ordered In0.25Al0.75P (I4/mmm) was studied in r2SCAN, where its density of states N(E) averaged over approximately E_F ± 0.2 eV equals 0.402 states/eV per atom.
ordered Nb0.5Ta0.5S1.5Se0.5 (P3m1) was studied in LDA, where its density of states N(E) averaged over approximately E_F ± 0.2 eV equals 0.506 states/eV per atom.
Sr2HfSe4 (I4/mmm) was studied in PBEsol, where its G_H equals 22.97 GPa, its VRH Young's modulus equals 60.50 GPa, its elastic stiffness constant C11 equals 115.2 GPa, its elastic stiffness constant C12 equals 21.92 GPa, its elastic stiffness constant C13 equals 30.13 GPa and its elastic stiffness constant C33 equals 102.0 GPa.
B2AsP (Cm) was studied in HSE06, where its theoretical band-gap energy equals 1.72 eV.
Within optPBE-vdW, PH2F3 (Cmcm) (at 2 GPa) is found to have a mean atomic volume of 10.5 Å³/atom.
wurtzite gallium phosphide (P63mc) (biaxial ε_∥ = +3%, (11-20) plane) was studied in rMS-RPBEl (remark: doubtful: the cell may not be fully relaxed), where its ΔE vs. the undeformed cell equals 25.86 meV atom⁻¹ and its half-trace of the in-plane stress tensor (compression negative) equals 5.339 GPa.
Within GFN1-xTB (tight binding), PbSi3CGe3 (Pmm2) (+2.4% biaxial strain in the (100) plane) is found to have a wavenumber of the lowest-lying optical phonon at the Brillouin zone centre (negative if imaginary) of 59.66 cm⁻¹.
ordered Ga0.4Al0.6N (I4/mmm) (strained +3.6% in shear between [110] and [001]) was studied in PBEsol (remark: without LO-TO splitting), where its highest phonon wavenumber at q = 0 (without LO–TO splitting) equals 763 cm⁻¹.
KMg3ZnPAs2 (Pmm2) was studied in PBEsol, where its wavenumber of the lowest-lying optical phonon at the Brillouin zone centre (negative if imaginary) equals 24.92 cm⁻¹.
ordered InP0.4As0.4Sb0.2 (Cm) was studied in HISS, where its theoretical band-gap energy equals 0.73 eV.
pyrochlore Lu2V2O7 (Fd-3m) (+2.4% uniaxial strain along [110]) was studied in HSE06, where its mean atomic volume equals 11.1 Å³/atom.
vanadium digermanide (I4/mmm) was studied in HSEsol, where its wavenumber of the lowest-lying optical phonon at the Brillouin zone centre (negative if imaginary) equals 176.6 cm⁻¹.